crystal & symmetry & system & method & remark & result \\
\hline
tetragonal Ga$_{2}$CuAsS$_{2}$ & I$\bar{4}$m2, #119 & - & PET-MAD-S 1.6 (machine-learned potential) & - & elastic constant C44 47.54 GPa; Poisson's ratio (Hill average) 0.286; longitudinal speed of sound in a polycrystal 5.030 km/s; transverse speed of sound in a polycrystal 2.755 km/s; elastic Debye temperature 336.3 K \\
tetragonal Cu$_{2}$PtIr & P4mm, #99 & - & r2SCAN meta-GGA & - & density 16.19 g/cm³; mean distance to the nearest neighbour 2.566 Å; lattice constant a 2.714 Å; lattice constant c 7.162 Å; mean distance from the Pt site to its 12 nearest neighbours 2.702 Å \\
tetragonal Pd$_{5}$FeRu$_{2}$ & I4/mmm, #139 & - & r2SCAN meta-GGA & not the ground state; doubtful & shear modulus (Hill average) 82.02 GPa; Young's modulus (Hill average) 209.6 GPa; elastic constant C11 220.1 GPa; elastic constant C12 137.6 GPa; elastic constant C13 116.3 GPa; elastic constant C33 233.7 GPa \\
Li2PbSe3 & Imm2 & - & B3LYP & - & lowest optical phonon at the zone centre (negative if imaginary) 54.64 cm⁻¹ \\
Hf4Au4InGa3 & P-43m & at 3 GPa & DFT (PBEsol) & - & volume 19.9 Å³/atom \\
hexagonal Zn$_{3}$Rh$_{2}$PtZr$_{3}$ & P$\bar{6}$2m, #189 & - & PBEsol+DMFT & - & largest lasting moment of a d shell in the paramagnet 0.000 μB; largest instantaneous moment of a d shell 1.181 μB; mass enhancement of the quasiparticles 1.013 \\
rhombohedral ScAg$_{2}$NaCl$_{6}$ & R$\bar{3}$, #148 & - & r2SCAN meta-GGA & without LO-TO splitting & highest zone-center phonon 284 cm-1 \\
trigonal Zr$_{2}$S$_{2}$SeTe & P3m1, #156 & - & DFT-LDA & - & volume 23.5 Å³/atom \\
hexagonal AuY$_{3}$Mg$_{3}$Si$_{2}$ & P$\bar{6}$2m, #189 & - & PET-OMat-S (machine-learned potential) & - & shear modulus (Hill average) 49.39 GPa; Young's modulus (Hill average) 121.2 GPa; elastic constant C11 132.9 GPa; elastic constant C12 30.39 GPa; elastic constant C13 55.48 GPa; elastic constant C33 116.3 GPa \\
tetragonal Al$_{3}$Fe$_{4}$ & I4/mmm, #139 & - & DFT (PBEsol) & - & formation energy -0.22 eV/atom \\
orthorhombic InLi$_{2}$Cl$_{3}$ & Immm, #71 & - & DFT (PBEsol) & - & mean electronic relative permittivity 3.984; long-wavelength refractive index (mean over directions) 1.996; lowest optical phonon at the zone centre (negative if imaginary) 37.90 cm⁻¹ \\
rhombohedral NiBa$_{3}$O$_{4}$ & R$\bar{3}$c, #167 & - & MACE-MPA-0+D3(BJ) (machine-learned potential) & without LO-TO splitting & highest zone-center phonon 474 cm-1 \\